{"formula": "homogeneous gas reaction ScCl3 + GeH3 → ScCl2 + GeH3Cl (abstraction route)", "xc": "ωB97M-V//ωB97X-D3(BJ)", "Eckart tunneling factor at the highest transition state (100 °C)": 1, "Eckart tunneling factor at the highest transition state (200 °C)": 1, "Eckart tunneling factor at the highest transition state (300 °C)": 1, "Eckart tunneling factor at the highest transition state (400 °C)": 1}
{"formula": "the gas-phase protolysis SiCl4 + CH3SH → SiCl3SCH3 + HCl", "xc": "ωB97M-V//ωB97X-D3(BJ)", "Eckart tunneling factor at the highest transition state (100 °C)": 1.3, "Eckart tunneling factor at the highest transition state (200 °C)": 1.2, "Eckart tunneling factor at the highest transition state (300 °C)": 1.1, "Eckart tunneling factor at the highest transition state (400 °C)": 1.1}
{"formula": "gas-phase reaction SiHCl3 + HBr → SiBrCl3 + H2", "xc": "ωB97M-V//ωB97X-D3(BJ)", "Eckart tunneling factor at the highest transition state (100 °C)": 1.7, "Eckart tunneling factor at the highest transition state (200 °C)": 1.4, "Eckart tunneling factor at the highest transition state (300 °C)": 1.3, "Eckart tunneling factor at the highest transition state (400 °C)": 1.2}
{"formula": "the gas-phase oxidative addition RhCl(CO) + H2S → RhH(SH)Cl(CO)", "xc": "ωB97M-V//ωB97X-D3(BJ)", "Eckart tunneling factor at the highest transition state (100 °C, singlet path)": 1, "Eckart tunneling factor at the highest transition state (200 °C, singlet path)": 1, "Eckart tunneling factor at the highest transition state (300 °C, singlet path)": 1, "Eckart tunneling factor at the highest transition state (400 °C, singlet path)": 1}
{"formula": "gas-phase insertion pathway from Ti(CH3)Cl3 + SiF2 to Ti(SiF2CH3)Cl3", "xc": "ωB97M-V//ωB97X-D3(BJ)", "Eckart tunneling factor at the highest transition state (100 °C)": 1, "Eckart tunneling factor at the highest transition state (200 °C)": 1, "Eckart tunneling factor at the highest transition state (300 °C)": 1, "Eckart tunneling factor at the highest transition state (400 °C)": 1}
{"formula": "the gas-phase abstraction Ni(EtCp)2 + F → Ni(cyclo[C(CHCH3)CHCHCHCH])(EtCp) + HF", "xc": "ωB97M-V//ωB97X-D3(BJ)", "Eckart tunneling factor at the highest transition state (100 °C)": 1, "Eckart tunneling factor at the highest transition state (200 °C)": 1, "Eckart tunneling factor at the highest transition state (300 °C)": 1, "Eckart tunneling factor at the highest transition state (400 °C)": 1}
{"formula": "gas-phase reaction SiF2(CH3)2 + HF → SiF3CH3 + CH4", "xc": "ωB97M-V//ωB97X-D3(BJ)", "Eckart tunneling factor at the highest transition state (100 °C)": 1.8, "Eckart tunneling factor at the highest transition state (200 °C)": 1.4, "Eckart tunneling factor at the highest transition state (300 °C)": 1.3, "Eckart tunneling factor at the highest transition state (400 °C)": 1.2}
{"formula": "gas-phase abstraction Rh(acac)(cod) + CH3 → Rh(cyclo[CH2CH2CHCHCH2CHCHCH])(acac) + CH4", "case": "acac: acetylacetonate, cod: 1,5-cyclooctadiene", "xc": "ωB97M-V//ωB97X-D3(BJ)", "Eckart tunneling factor at the highest transition state (100 °C)": 5.5, "Eckart tunneling factor at the highest transition state (200 °C)": 2.8, "Eckart tunneling factor at the highest transition state (300 °C)": 2, "Eckart tunneling factor at the highest transition state (400 °C)": 1.6}